DFT results

CaRu2Zn2B (space group #123) was studied in GGA-PBEsol, where its in-plane ρλ product equals 15.53 10⁻¹⁶ Ω m², its ρλ figure of merit for c-axis transport equals 14.56 10⁻¹⁶ Ω m², its Hill-averaged Poisson ratio equals 0.305, its longitudinal wave speed cL in a polycrystal equals 5.429 km s⁻¹, its transverse wave speed cT in a polycrystalline solid equals 2.876 km s⁻¹ and its Debye temperature (elastic) equals 383.8 K. CaPdRhGe2 (space group #119) was studied in GGA-PBEsol, where its in-plane ρλ product equals 13.94 10⁻¹⁶ Ω m², its ρλ figure of merit for c-axis transport equals 14.56 10⁻¹⁶ Ω m², its Hill-averaged Poisson ratio equals 0.326, its longitudinal wave speed cL in a polycrystal equals 4.720 km s⁻¹, its transverse wave speed cT in a polycrystalline solid equals 2.396 km s⁻¹ and its Debye temperature (elastic) equals 306.1 K. Within GGA-PBEsol, Cu2AuIn2 (space group #156) is found to have an in-plane ρλ product of 10.72 10⁻¹⁶ Ω m², a ρλ figure of merit for c-axis transport of 15.29 10⁻¹⁶ Ω m², a Hill-averaged Poisson ratio of 0.341, a longitudinal wave speed cL in a polycrystal of 3.855 km s⁻¹, a transverse wave speed cT in a polycrystalline solid of 1.896 km s⁻¹ and a Debye temperature (elastic) of 244.2 K. Ru2Ni2GeSi (space group #99) was studied in GGA-PBEsol, where its in-plane ρλ product equals 9.383 10⁻¹⁶ Ω m² and its ρλ figure of merit for c-axis transport equals 14.44 10⁻¹⁶ Ω m². Within WC, CaLaZn (space group #107) is found to have an in-plane ρλ product of 15.44 10⁻¹⁶ Ω m² and a ρλ figure of merit for c-axis transport of 190.3 10⁻¹⁶ Ω m². Ca2La2Rh (space group P4/mmm) was studied in GGA-PBEsol, where its in-plane ρλ product equals 19.93 10⁻¹⁶ Ω m², its Hill-averaged Poisson ratio equals 0.294, its longitudinal wave speed cL in a polycrystal equals 3.729 km s⁻¹, its transverse wave speed cT in a polycrystalline solid equals 2.013 km s⁻¹ and its Debye temperature (elastic) equals 204.5 K. Within GGA-PBEsol, TiIr2Zn (space group #123) is found to have an in-plane ρλ product of 38.03 10⁻¹⁶ Ω m², a ρλ figure of merit for c-axis transport of 27.87 10⁻¹⁶ Ω m², a Hill-averaged Poisson ratio of 0.329, a longitudinal wave speed cL in a polycrystal of 5.037 km s⁻¹, a transverse wave speed cT in a polycrystalline solid of 2.540 km s⁻¹ and a Debye temperature (elastic) of 352.9 K. Within GGA-PBEsol, AgY2 (space group P4/mmm) is found to have an in-plane ρλ product of 11.49 10⁻¹⁶ Ω m², a ρλ figure of merit for c-axis transport of 40.38 10⁻¹⁶ Ω m², a Hill-averaged Poisson ratio of 0.282, a longitudinal wave speed cL in a polycrystal of 3.974 km s⁻¹, a transverse wave speed cT in a polycrystalline solid of 2.189 km s⁻¹ and a Debye temperature (elastic) of 245.9 K. Within GGA-PBEsol, Ru5Pt (space group #189) is found to have an in-plane ρλ product of 13.27 10⁻¹⁶ Ω m², a ρλ figure of merit for c-axis transport of 5.594 10⁻¹⁶ Ω m², a Hill-averaged Poisson ratio of 0.272, a longitudinal wave speed cL in a polycrystal of 6.389 km s⁻¹, a transverse wave speed cT in a polycrystalline solid of 3.574 km s⁻¹ and a Debye temperature (elastic) of 496.6 K. Within GGA-PBEsol, YPd2AgGa2 (space group #164) is found to have an in-plane ρλ product of 9.460 10⁻¹⁶ Ω m², a ρλ figure of merit for c-axis transport of 13.29 10⁻¹⁶ Ω m², a Hill-averaged Poisson ratio of 0.344, a longitudinal wave speed cL in a polycrystal of 4.357 km s⁻¹, a transverse wave speed cT in a polycrystalline solid of 2.126 km s⁻¹ and a Debye temperature (elastic) of 274.3 K. Within GGA-PBEsol, CaLaS2 (space group #166) (lattice fixed to that of CaYS2) is found to have an in-plane ρλ product of 16.10 10⁻¹⁶ Ω m² and a ρλ figure of merit for c-axis transport of 19.23 10⁻¹⁶ Ω m². Within GGA-PBEsol, TaNb2Mo3 (space group #123) is found to have an in-plane ρλ product of 6.320 10⁻¹⁶ Ω m², a ρλ figure of merit for c-axis transport of 7.207 10⁻¹⁶ Ω m², a Hill-averaged Poisson ratio of 0.330, a longitudinal wave speed cL in a polycrystal of 5.692 km s⁻¹, a transverse wave speed cT in a polycrystalline solid of 2.864 km s⁻¹ and a Debye temperature (elastic) of 377.1 K. Zr2ZnGa3 (space group R-3m) was studied in GGA-PBEsol, where its in-plane ρλ product equals 23.45 10⁻¹⁶ Ω m², its ρλ figure of merit for c-axis transport equals 26.75 10⁻¹⁶ Ω m², its Hill-averaged Poisson ratio equals 0.214, its longitudinal wave speed cL in a polycrystal equals 5.634 km s⁻¹, its transverse wave speed cT in a polycrystalline solid equals 3.399 km s⁻¹ and its Debye temperature (elastic) equals 439.8 K. Within r²SCAN, TaRu2Co (space group P4/mmm) is found to have an in-plane ρλ product of 5.843 10⁻¹⁶ Ω m² and a ρλ figure of merit for c-axis transport of 6.091 10⁻¹⁶ Ω m². Mo2AuC (space group #166) was studied in r²SCAN, where its in-plane ρλ product equals 10.84 10⁻¹⁶ Ω m² and its ρλ figure of merit for c-axis transport equals 8.545 10⁻¹⁶ Ω m². NbIrNiZn (space group #119) was studied in GGA-PBEsol, where its in-plane ρλ product equals 62.20 10⁻¹⁶ Ω m² and its Hill-averaged Poisson ratio equals 0.364. Within GGA-PBEsol, Mg4ZnSn (space group #123) is found to have an in-plane ρλ product of 16.10 10⁻¹⁶ Ω m², a ρλ figure of merit for c-axis transport of 18.04 10⁻¹⁶ Ω m², a Hill-averaged Poisson ratio of 0.259, a longitudinal wave speed cL in a polycrystal of 4.746 km s⁻¹, a transverse wave speed cT in a polycrystalline solid of 2.706 km s⁻¹ and a Debye temperature (elastic) of 311.5 K. Within r²SCAN, NbCu (space group #123) is found to have an in-plane ρλ product of 4.750 10⁻¹⁶ Ω m² and a ρλ figure of merit for c-axis transport of 11.48 10⁻¹⁶ Ω m². Within GGA-PBEsol, CaYTiPt2 (space group I-4m2) is found to have an in-plane ρλ product of 18.37 10⁻¹⁶ Ω m², a ρλ figure of merit for c-axis transport of 20.00 10⁻¹⁶ Ω m², a Hill-averaged Poisson ratio of 0.389, a longitudinal wave speed cL in a polycrystal of 3.925 km s⁻¹, a transverse wave speed cT in a polycrystalline solid of 1.673 km s⁻¹ and a Debye temperature (elastic) of 199.6 K. Within r²SCAN, Y2TeSe (space group #99) (lattice fixed to that of In2TeSe) is found to have an in-plane ρλ product of 16.27 10⁻¹⁶ Ω m² and a ρλ figure of merit for c-axis transport of 32.48 10⁻¹⁶ Ω m². Within GGA-PBEsol, Ti3W2Al (space group P4/mmm) is found to have an in-plane ρλ product of 5.789 10⁻¹⁶ Ω m², a ρλ figure of merit for c-axis transport of 32.00 10⁻¹⁶ Ω m², a Hill-averaged Poisson ratio of 0.331, a longitudinal wave speed cL in a polycrystal of 5.117 km s⁻¹, a transverse wave speed cT in a polycrystalline solid of 2.574 km s⁻¹ and a Debye temperature (elastic) of 343.1 K. TaCu3Al2 (space group #123) was studied in GGA-PBEsol, where its in-plane ρλ product equals 9.781 10⁻¹⁶ Ω m², its ρλ figure of merit for c-axis transport equals 23.54 10⁻¹⁶ Ω m², its Hill-averaged Poisson ratio equals 0.287, its longitudinal wave speed cL in a polycrystal equals 5.454 km s⁻¹, its transverse wave speed cT in a polycrystalline solid equals 2.981 km s⁻¹ and its Debye temperature (elastic) equals 417.5 K. CuSn2Sb (space group #160) (lattice fixed to that of AuSn2Sb) was studied in GGA-PBEsol, where its in-plane ρλ product equals 12.81 10⁻¹⁶ Ω m² and its ρλ figure of merit for c-axis transport equals 7.433 10⁻¹⁶ Ω m². Within LAK, Ag (space group Fm-3m) (+3% biaxial strain in the (111) plane) is found to have an in-plane ρλ product of 9.374 10⁻¹⁶ Ω m², a ρλ figure of merit for c-axis transport of 9.244 10⁻¹⁶ Ω m² and a mean in-plane stress (negative in compression) of 2.959 GPa.